## Si2CO2 in I-4m2
MACE-MPA-0+D3(BJ) (machine-learned potential) results
remark: doubtful: it relaxed to a cell whose proportions differ from the given one's by over 8%; without LO-TO splitting
top optical phonon: 742 cm-1

## MgCdSTe in No. 156, +3% (0001) biaxial strain, out-of-plane dimension fixed
DFT-PBE results
remark: without LO-TO splitting
top optical phonon: 314 cm-1

## HfZr3O8 in No. 21
DFT-r2SCAN results
remark: without LO-TO splitting
top optical phonon: 796 cm-1

## tin ditelluride in No. 164
vdW-DF-cx results
remark: without LO-TO splitting
top optical phonon: 146 cm-1

## rock-salt TiC in Fm-3m, -1% uniaxial strain along [001]
GFN1-xTB (tight binding) results
remark: without LO-TO splitting
top optical phonon: 413 cm-1

## CdZnS2 in P3m1, +2% uniaxial strain along [0001]
DFT-PBEsol results
remark: without LO-TO splitting
top optical phonon: 317 cm-1

## ZrNb4TaN6 in No. 156
PET-OMat-S (machine-learned potential) results
remark: without LO-TO splitting
top optical phonon: 535 cm-1

## Mo2SSe2Te in No. 156, under biaxial strain of -0.8% in the (0001) plane
MACE-MPA-0+D3(BJ) (machine-learned potential) results
remark: without LO-TO splitting
top optical phonon: 418 cm-1

## tungsten(IV) telluride in No. 160
DFT (LDA) results
remark: without LO-TO splitting
top optical phonon: 239 cm-1

## Pb2HfTiO6 in No. 38
SevenNet-l3i5 (machine-learned potential) results
remark: without LO-TO splitting
top optical phonon: 757 cm-1

## InGa5P6 in No. 8
PET-MAD-S 1.6 (machine-learned potential) results
remark: without LO-TO splitting
top optical phonon: 378 cm-1

## WZrS2Te2 in P-6m2
r2SCAN+rVV10 results
remark: without LO-TO splitting
top optical phonon: 408 cm-1

## Ga2AlAs3 in No. 44, uniaxial strain ∥ [010]: +1.6%
DFT-PBEsol results
remark: without LO-TO splitting
top optical phonon: 350 cm-1

## B2 CoHf in No. 221
PET-OMat-S (machine-learned potential) results
remark: not the ground state; without LO-TO splitting
top optical phonon: 162 cm-1

## Au4NiIn2Sn in No. 25
PET-OMat-S (machine-learned potential) results
remark: without LO-TO splitting
top optical phonon: 164 cm-1

## caesium hexachlorogermanate in No. 225, under biaxial strain of -1.5% in the (001) plane
DFT-PBE results
remark: without LO-TO splitting
top optical phonon: 287 cm-1